Computed values

We ran r²SCAN on MgNi6Al3 [P2_1/m] and found that its Ni 3d projected DOS at the Fermi level (states/eV per Ni atom) is 0.61 and its Al 3p projected DOS at the Fermi level (states/eV per Al atom) is 0.28. When Ti2PdPt [P4/mmm] is calculated with r²SCAN, the Ti 3d projected DOS at the Fermi level (states/eV per Ti atom) is 1.01, the Pd 4d projected DOS at the Fermi level (states/eV per Pd atom) is 0.23 and the Pt 5d projected DOS at the Fermi level (states/eV per Pt atom) is 0.22. When BaPb3-type yttrium trialuminide is calculated with r²SCAN, the Y 4d projected DOS at the Fermi level (states/eV per Y atom) is 0.43 and the Al 3p projected DOS at the Fermi level (states/eV per Al atom) is 0.21. When Hf6ZrTi2 [P6/mmm] is calculated with r²SCAN, the Hf 5d projected DOS at the Fermi level (states/eV per Hf atom) is 0.56, the Zr 4d projected DOS at the Fermi level (states/eV per Zr atom) is 0.61 and the Ti 3d projected DOS at the Fermi level (states/eV per Ti atom) is 0.72. We ran r²SCAN on Ca6Rh2Au [Immm] and found that its Ca 3d projected DOS at the Fermi level (states/eV per Ca atom) is 0.35, its Rh 4d projected DOS at the Fermi level (states/eV per Rh atom) is 0.31 and its Au 5d projected DOS at the Fermi level (states/eV per Au atom) is 0.037. When Sr2CaPd4Sb3 [P-4m2] is calculated with r²SCAN, the Sr 4d projected DOS at the Fermi level (states/eV per Sr atom) is 0.41, the Ca 3d projected DOS at the Fermi level (states/eV per Ca atom) is 0.22, the Pd 4d projected DOS at the Fermi level (states/eV per Pd atom) is 0.31, the Sb 5s projected DOS at the Fermi level (states/eV per Sb atom) is 0.041 and the Sb 5p projected DOS at the Fermi level (states/eV per Sb atom) is 0.55. When Rh4Pt4In [I4/mmm] is calculated with r²SCAN, the Rh 4d projected DOS at the Fermi level (states/eV per Rh atom) is 1.91, the Pt 5d projected DOS at the Fermi level (states/eV per Pt atom) is 0.84, the In 5s projected DOS at the Fermi level (states/eV per In atom) is 0.033 and the In 5p projected DOS at the Fermi level (states/eV per In atom) is 0.10. When Sc6P2S [P2_1/c] is calculated with r²SCAN, the Sc 3d projected DOS at the Fermi level (states/eV per Sc atom) is 1.13, the P 3p projected DOS at the Fermi level (states/eV per P atom) is 0.083 and the S 3p projected DOS at the Fermi level (states/eV per S atom) is 0.065. When ZrPd2Cu [Pmmn] is calculated with r²SCAN, the Zr 4d projected DOS at the Fermi level (states/eV per Zr atom) is 0.71, the Pd 4d projected DOS at the Fermi level (states/eV per Pd atom) is 0.13 and the Cu 3d projected DOS at the Fermi level (states/eV per Cu atom) is 0.083. When YPtAl3 [P2_1/m] is calculated with r²SCAN, the Y 4d projected DOS at the Fermi level (states/eV per Y atom) is 0.67, the Pt 5d projected DOS at the Fermi level (states/eV per Pt atom) is 0.16 and the Al 3p projected DOS at the Fermi level (states/eV per Al atom) is 0.24. When PbSn2Po3 [Immm] is calculated with r2SCAN+rVV10, the Pb 6s projected DOS at the Fermi level (states/eV per Pb atom) is 0.001, the Pb 6p projected DOS at the Fermi level (states/eV per Pb atom) is 0.008, the Sn 5s projected DOS at the Fermi level (states/eV per Sn atom) is 0.003, the Sn 5p projected DOS at the Fermi level (states/eV per Sn atom) is 0.008 and the Po 6p projected DOS at the Fermi level (states/eV per Po atom) is 0.006. We ran r2SCAN+rVV10 on Ba3La2PuTe6 [C2/m] and found that its Te 5p projected DOS at the Fermi level (states/eV per Te atom) is 0.062. We ran r²SCAN on Na3Mn2ZrSe6 [C2/m] and found that its Mn 3d projected DOS at the Fermi level (states/eV per Mn atom) is 0.35, its Zr 4d projected DOS at the Fermi level (states/eV per Zr atom) is 0.077 and its Se 4p projected DOS at the Fermi level (states/eV per Se atom) is 0.36. We ran r²SCAN on Co2Pd9Au [P4/mmm] and found that its Co 3d projected DOS at the Fermi level (states/eV per Co atom) is 0.85, its Pd 4d projected DOS at the Fermi level (states/eV per Pd atom) is 0.88 and its Au 5d projected DOS at the Fermi level (states/eV per Au atom) is 0.23. We ran r²SCAN on HfCoSi [Cmcm] and found that its Hf 5d projected DOS at the Fermi level (states/eV per Hf atom) is 0.34, its Co 3d projected DOS at the Fermi level (states/eV per Co atom) is 0.55 and its Si 3p projected DOS at the Fermi level (states/eV per Si atom) is 0.16. We ran r²SCAN on CaCoRhSi2 [I-4m2] and found that its Ca 3d projected DOS at the Fermi level (states/eV per Ca atom) is 0.22, its Co 3d projected DOS at the Fermi level (states/eV per Co atom) is 0.46, its Rh 4d projected DOS at the Fermi level (states/eV per Rh atom) is 0.22 and its Si 3p projected DOS at the Fermi level (states/eV per Si atom) is 0.20. We ran r²SCAN on YSc14Zr [P4/mmm] and found that its Y 4d projected DOS at the Fermi level (states/eV per Y atom) is 0.57, its Sc 3d projected DOS at the Fermi level (states/eV per Sc atom) is 0.85 and its Zr 4d projected DOS at the Fermi level (states/eV per Zr atom) is 0.72. When Ba3Cu4Al4 [I-43m] is calculated with r²SCAN, the Ba 5d projected DOS at the Fermi level (states/eV per Ba atom) is 1.68, the Cu 3d projected DOS at the Fermi level (states/eV per Cu atom) is 0.15 and the Al 3p projected DOS at the Fermi level (states/eV per Al atom) is 1.07. We ran r²SCAN on Au6Zn2Ga [C2/m] and found that its Au 5d projected DOS at the Fermi level (states/eV per Au atom) is 0.086, its Zn 3d projected DOS at the Fermi level (states/eV per Zn atom) is 0.006, its Ga 4s projected DOS at the Fermi level (states/eV per Ga atom) is 0.14 and its Ga 4p projected DOS at the Fermi level (states/eV per Ga atom) is 0.37. When CaIrGaAl [C2/m] is calculated with r²SCAN, the Ca 3d projected DOS at the Fermi level (states/eV per Ca atom) is 0.32, the Ir 5d projected DOS at the Fermi level (states/eV per Ir atom) is 0.42, the Ga 4s projected DOS at the Fermi level (states/eV per Ga atom) is 0.048, the Ga 4p projected DOS at the Fermi level (states/eV per Ga atom) is 0.44 and the Al 3p projected DOS at the Fermi level (states/eV per Al atom) is 0.43. We ran r²SCAN on La3Pt8Ge3 [C2/m] and found that its La 5d projected DOS at the Fermi level (states/eV per La atom) is 0.41, its La 4f projected DOS at the Fermi level (states/eV per La atom) is 0.061, its Pt 5d projected DOS at the Fermi level (states/eV per Pt atom) is 0.23, its Ge 4s projected DOS at the Fermi level (states/eV per Ge atom) is 0.056 and its Ge 4p projected DOS at the Fermi level (states/eV per Ge atom) is 0.39. When AgIn3Sn2S8 [R3m] is calculated with r²SCAN, the Ag 4d projected DOS at the Fermi level (states/eV per Ag atom) is 0.005, the In 5s projected DOS at the Fermi level (states/eV per In atom) is 0.003, the In 5p projected DOS at the Fermi level (states/eV per In atom) is 0.002, the Sn 5s projected DOS at the Fermi level (states/eV per Sn atom) is 0.094, the Sn 5p projected DOS at the Fermi level (states/eV per Sn atom) is 0.026 and the S 3p projected DOS at the Fermi level (states/eV per S atom) is 0.050. When LaMg8Zn4 [I4/mmm] is calculated with r²SCAN, the La 5d projected DOS at the Fermi level (states/eV per La atom) is 0.90, the La 4f projected DOS at the Fermi level (states/eV per La atom) is 0.086 and the Zn 3d projected DOS at the Fermi level (states/eV per Zn atom) is 0.004. We ran r²SCAN on Rh3B2 [Fdd2] and found that its Rh 4d projected DOS at the Fermi level (states/eV per Rh atom) is 0.62 and its B 2p projected DOS at the Fermi level (states/eV per B atom) is 0.12. We ran r²SCAN on Y2Pd21Si6 [Fm-3m] and found that its Y 4d projected DOS at the Fermi level (states/eV per Y atom) is 0.42, its Pd 4d projected DOS at the Fermi level (states/eV per Pd atom) is 0.29 and its Si 3p projected DOS at the Fermi level (states/eV per Si atom) is 0.54. We ran r²SCAN on Y4Ga2Sn5 [P2/m] and found that its Y 4d projected DOS at the Fermi level (states/eV per Y atom) is 0.38, its Ga 4s projected DOS at the Fermi level (states/eV per Ga atom) is 0.014, its Ga 4p projected DOS at the Fermi level (states/eV per Ga atom) is 0.092, its Sn 5s projected DOS at the Fermi level (states/eV per Sn atom) is 0.030 and its Sn 5p projected DOS at the Fermi level (states/eV per Sn atom) is 0.15. When BaCaAu2P2 [P-3m1] is calculated with r²SCAN, the Ba 5d projected DOS at the Fermi level (states/eV per Ba atom) is 0.24, the Ca 3d projected DOS at the Fermi level (states/eV per Ca atom) is 0.025, the Au 5d projected DOS at the Fermi level (states/eV per Au atom) is 0.018 and the P 3p projected DOS at the Fermi level (states/eV per P atom) is 0.047. When MoNi2Si2 [P4/mbm] is calculated with r²SCAN, the Mo 4d projected DOS at the Fermi level (states/eV per Mo atom) is 0.29, the Ni 3d projected DOS at the Fermi level (states/eV per Ni atom) is 0.092 and the Si 3p projected DOS at the Fermi level (states/eV per Si atom) is 0.032. When Zr2AlN [P6_3/mmc] is calculated with r²SCAN, the Zr 4d projected DOS at the Fermi level (states/eV per Zr atom) is 0.58, the Al 3p projected DOS at the Fermi level (states/eV per Al atom) is 0.18 and the N 2p projected DOS at the Fermi level (states/eV per N atom) is 0.059. When Sc2PdAgGa4 [Amm2] is calculated with r²SCAN, the Sc 3d projected DOS at the Fermi level (states/eV per Sc atom) is 0.60, the Pd 4d projected DOS at the Fermi level (states/eV per Pd atom) is 0.10, the Ag 4d projected DOS at the Fermi level (states/eV per Ag atom) is 0.051, the Ga 4s projected DOS at the Fermi level (states/eV per Ga atom) is 0.017 and the Ga 4p projected DOS at the Fermi level (states/eV per Ga atom) is 0.16. When Y2PdTe [Cmcm] is calculated with r2SCAN+rVV10, the Y 4d projected DOS at the Fermi level (states/eV per Y atom) is 1.04, the Pd 4d projected DOS at the Fermi level (states/eV per Pd atom) is 0.16, the Te 5s projected DOS at the Fermi level (states/eV per Te atom) is 0.007 and the Te 5p projected DOS at the Fermi level (states/eV per Te atom) is 0.12. We ran r²SCAN on PrPt5 [P6/mmm] and found that its Pr 5d projected DOS at the Fermi level (states/eV per Pr atom) is 0.26 and its Pt 5d projected DOS at the Fermi level (states/eV per Pt atom) is 0.63.